We ran r²SCAN on Rh on Si's site in diamond cubic Si in Fd-3m (net spin 0 μB at charge +1 and 1 μB at charge 0) (remark: such energies were too low in their lab check) and found that its vertical photoluminescence energy for electron capture at charge +1 is 0.27 eV, its vertical photoionization energy for electron emission from charge state 0 is 0.49 eV, its vertical photoluminescence energy for hole capture at charge 0 is 0.28 eV and its vertical excitation energy from the VBM to the defect level, initial charge state +1 is 0.50 eV.
When As incorporated on the Hf sublattice in m-hafnium oxide (total magnetic moment 1 μB for q = -4 and 0 μB for q = -5) is calculated with HISS (remark: it has rearranged away from the named sites; one charge is never the lowest (negative U); an unsure charge correction; such values missed their lab check), the vertical photoluminescence energy for electron capture at charge -4 is 0.38 eV and the vertical photoionization energy for electron emission from charge state -5 is 2.23 eV.
We ran r²SCAN on the Ga vacancy in monoclinic gallium oxide (at the Ga site with 4 O neighbors (average distance 1.84 Å), spin moment 1 μB in the -2 charge state and 0 μB in the -3 charge state, with the -3 charge state in a metastable structure) (remark: one charge is never the lowest (negative U); such energies were too low in their lab check) and found that its vertical photoluminescence energy for electron capture at charge -2 is 0.38 eV and its vertical photoionization energy for electron emission from charge state -3 is 2.36 eV.
When S on O's site in α-Al2O3 in R-3c (net spin 0 μB at charge +2 and 1 μB at charge +1) is calculated with DD-r2SCAN (remark: one charge is never the lowest (negative U); a lower electronic state was found; such values missed their lab check), the vertical photoluminescence energy for electron capture at charge +2 is 3.68 eV, the vertical photoionization energy for electron emission from charge state +1 is 10.09 eV, the vertical photoluminescence energy for hole capture at charge +1 is 0.06 eV and the vertical excitation energy from the VBM to the defect level, initial charge state +2 is 6.47 eV.
When Y incorporated on the La sublattice in hexagonal lanthanum oxide (total magnetic moment 1 μB for q = +1 and 0 μB for q = 0) is calculated with DD-r2SCAN (remark: such values missed their lab check), the vertical photoluminescence energy for electron capture at charge +1 is 3.97 eV.
When the O vacancy in ordered Hf$_{0.5}$Zr$_{0.5}$O$_{2}$ in Pc (O site, CN = 2 Hf + 2 Zr, ⟨d⟩ = 2.19 Å, M = 0 μB (q = 0) and 1 μB (q = -1), metastable geometry for q = 0) is calculated with HSE (remark: the host also self-traps holes; such energies were too low in their lab check), the vertical photoluminescence energy for hole capture at charge -1 is 4.24 eV.
We ran DD-r2SCAN on Os incorporated on the Si sublattice in quartz (silica) in P3$_{2}$21 (net magnetization 2 μB (q = 0), 3 μB (q = -1), metastable geometry for q = 0) (remark: a lower electronic state was found; such values missed their lab check) and found that its vertical photoluminescence energy for electron capture at charge 0 is 3.06 eV, its vertical photoionization energy for electron emission from charge state -1 is 6.06 eV, its vertical photoluminescence energy for hole capture at charge -1 is 4.52 eV and its vertical excitation energy from the VBM to the defect level, initial charge state 0 is 7.52 eV.
We ran HISS on interstitial Si in 4H-silicon carbide in P6$_{3}$mc (net magnetization 0 μB (q = +4), 1 μB (q = +3), metastable geometry for q = +4) (remark: one charge is never the lowest (negative U); an unsure charge correction; such values missed their lab check) and found that its vertical photoluminescence energy for electron capture at charge +4 is 3.01 eV and its vertical excitation energy from the VBM to the defect level, initial charge state +4 is 0.67 eV.
When In on Ga's site next to a vacancy of N in wurtzite GaN in P63mc (net spin 1 μB at charge +2 and 0 μB at charge +1) is calculated with r²SCAN (remark: one charge would lose its carrier to a band; such energies were too low in their lab check), the vertical photoluminescence energy for electron capture at charge +2 is 2.10 eV and the vertical excitation energy from the VBM to the defect level, initial charge state +2 is 0.27 eV.
We ran HSE on Rh on Ge's site in diamond-cubic Ge in Fd-3m (net spin 0 μB at charge +1 and 1 μB at charge 0) (remark: such energies were too low in their lab check) and found that its vertical photoluminescence energy for electron capture at charge +1 is 0.44 eV, its vertical photoionization energy for electron emission from charge state 0 is 0.65 eV, its vertical photoluminescence energy for hole capture at charge 0 is 0.14 eV and its vertical excitation energy from the VBM to the defect level, initial charge state +1 is 0.35 eV.
We ran HSE on Ta on Si's site in beta-Si3N4 in P63/m (net spin 1 μB at charge 0 and 0 μB at charge -1) (remark: the spin is unsure; a lower electronic state was found; such energies were too low in their lab check) and found that its vertical photoluminescence energy for electron capture at charge 0 is 0.51 eV, its vertical photoionization energy for electron emission from charge state -1 is 2.71 eV, its vertical photoluminescence energy for hole capture at charge -1 is 3.06 eV and its vertical excitation energy from the VBM to the defect level, initial charge state 0 is 5.26 eV.
When Re incorporated on the Zr sublattice in monoclinic zirconia (total magnetic moment 1 μB for q = -2 and 0 μB for q = -3) is calculated with r²SCAN (remark: one charge is never the lowest (negative U); the spin is unsure; a lower electronic state was found; the host also self-traps holes; such energies were too low in their lab check), the vertical photoluminescence energy for hole capture at charge -3 is 3.09 eV.
When the Al vacancy adjacent to Be incorporated on the Al sublattice in w-aluminum nitride (total magnetic moment 0 μB for q = -2 and 1 μB for q = -3) is calculated with DD-r2SCAN (remark: the spin is unsure; may be a broken-symmetry spin state; the pair isn't bound at some charges; such values missed their lab check), the vertical photoluminescence energy for electron capture at charge -2 is 2.38 eV, the vertical photoionization energy for electron emission from charge state -3 is 4.08 eV, the vertical photoluminescence energy for hole capture at charge -3 is 2.57 eV and the vertical excitation energy from the VBM to the defect level, initial charge state -2 is 4.27 eV.
When Hg on Ga's site in InGaZnO4 in P2/m (with its cations ordered, net spin 0 μB at charge +1 and 1 μB at charge 0) is calculated with DD-r2SCAN (remark: a lower electronic state was found; such values missed their lab check), the vertical photoluminescence energy for electron capture at charge +1 is 2.42 eV, the vertical photoionization energy for electron emission from charge state 0 is 4.04 eV and the vertical excitation energy from the VBM to the defect level, initial charge state +1 is 1.66 eV.
We ran r²SCAN on interstitial B in zinc-blende SiGe in F-43m (an ordered alloy, net spin 0 μB at charge +1 and 1 μB at charge 0, in a metastable form at charge +1) (remark: one charge is never the lowest (negative U); such energies were too low in their lab check) and found that its vertical photoluminescence energy for electron capture at charge +1 is 0.32 eV, its vertical photoionization energy for electron emission from charge state 0 is 0.60 eV, its vertical photoluminescence energy for hole capture at charge 0 is 0.17 eV and its vertical excitation energy from the VBM to the defect level, initial charge state +1 is 0.46 eV.